Calculated properties

HSE06 predicts that Sc2TiZnN (space group P4/mmm, #123) has a calculated band gap E_g of 0.00 eV.